tetragonal Ba₂BiNbO₆ (I4/m) | GGA-PBEsol | E_f: -2.6 eV per atom
rhombohedral Li₂HfMoO₆ (R3), tungsten substituting for molybdenum (WMo), 1 in every 4 substituted | r²SCAN (remark: doubtful: it includes the strain energy of another functional's geometry) | ΔE_sub: -0.8 eV
tetragonal Li₃SbO₄ (100) (I4/mmm), d_slab = 10.4 Å | PBE+D3(BJ) | electron affinity χ: 4.0 eV
monoclinic La₃YTa₂Nb₂O₁₆ (C2) | r²SCAN | density ρ: 6.730 g/cm3 | average nearest-neighbor distance: 1.974 angstrom | a-axis lattice constant: 7.876 angstrom | length of lattice vector b: 11.36 angstrom | c: 7.239 angstrom | conventional-cell β: 93.95 °
orthorhombic TiVO₄ (Cmmm) | GGA-PBE | magnetization M: 0.2 Bohr magnetons per atom
tetragonal AuGaAl (I-4m2), indium substituting for gallium (InGa), doped at 1 in 8, biaxially strained by +4.5% in the (001) plane | DFT-LDA | N(E) within ~0.4 eV of EF: 0.294 states/eV per atom
triclinic H₅As₃O₁₀ (P-1), ultrathin sheet, 2 monolayers | r²SCAN+D4 | electron effective mass m*: 0.63 mₑ
orthorhombic Ti₂NbMoAl₁₂ (Pmmm), gallium substituting for aluminum (GaAl) (site 5 of 6), 1 in every 24 substituted | GGA-PBEsol | N(E) within ~0.4 eV of EF: 0.301 states/eV per atom